O at the coincidence interface of Mo(110) with two sheets of graphene, one solute atom per 1.12 nm², matched at 16:22 surface cells, rotated by 6.2°, graphene strained by -0.1% and -2.6%
functional: r2SCAN+rVV10
remark: not checked against measurements; an idealized interface, with no sites tried inside the graphene
free-surface segregation energy from an interstitial site in bulk Mo (negative if bound) (solute on the graphene fracture surface): 1.10 eV